{"formula": "the reaction SiH2SiH2SiH2* → SiH2SiH2* + SiH2* on Si-terminated Mo5Si3(110)", "xc": "rev-vdW-DF2", "remark": "the saddle has no imaginary mode on a rigid slab", "silicon–silicon distance in the transition structure (bond being broken) [Å]": 2.85, "net charge on the adsorbate at the saddle point (Bader partitioning) [e]": -0.42, "ZPVE correction to the forward barrier height [eV]": -0.05}
{"formula": "reaction Si2H6* → 2 SiH3* on Si-terminated CoSi2(111) precovered with 3.4 acac per nm²", "case": "1.49 nm² cell, acac: acetylacetonate", "xc": "rev-vdW-DF2", "remark": "the layer has a lower arrangement that the search missed; the barrier may be too high, as the path starts above the reactants' lowest state; the surface itself rearranges; the layer rearranges into a higher form than its reference, and a lower one may exist; the barrier may be too low, as DFT didn't follow the whole path", "silicon–silicon distance in the transition structure (bond being broken) [Å]": 2.81, "imaginary frequency of the transition state (magnitude, rigid slab) [cm^-1]": 202, "net charge on the adsorbate at the saddle point (Bader partitioning) [e]": -0.30, "ZPVE correction to the forward barrier height [eV]": -0.08}